Calculated properties

Task: estimate the r²SCAN with HSE06 band edges result for Pt3Ru on amorphous HfO2 (remark: a learned potential made the glass; doubtful).
Answer: hole barrier 2.979 eV

Q: What does r²SCAN with HSE06 band edges give for a crystalline niobium nitride/a-HfO2 stack, with 4.5 O/nm² at the interface (remark: a learned potential made the glass; doubtful)?
A: The hole barrier is 3.032 eV.

Task: estimate the r²SCAN with HSE06 band edges result for an yttrium/a-Al2O3 stack (remark: a learned potential made the glass; doubtful).
Answer: hole barrier 4.894 eV

Task: estimate the r²SCAN with HSE06 band edges result for Sr3Pt on amorphous Al2O3 (remark: a learned potential made the glass; doubtful).
Answer: hole barrier 5.218 eV

Q: What does r²SCAN with HSE06 band edges give for a crystalline AgTa/a-ZrO2 stack, with 7 O/nm² at the interface (remark: a learned potential made the glass; doubtful)?
A: The hole barrier is 3.729 eV.

Task: estimate the r²SCAN+rVV10 with HSE06 band edges result for Pnnm CrB4(100) on Pna21 BiInO3(100) (remark: this method failed a lab check: a barrier's change between two metals on one substrate).
Answer: hole barrier 2.92 eV

Q: What does r²SCAN with HSE06 band edges give for a largely disordered TlZn/a-ZrO2 stack, with 2 O/nm² at the interface (remark: a learned potential made the glass; doubtful)?
A: The hole barrier is 3.441 eV.

Task: estimate the r²SCAN with HSE06 band edges result for a Zr3Ta/a-HfO2 stack (remark: a learned potential made the glass; doubtful).
Answer: hole barrier 4.397 eV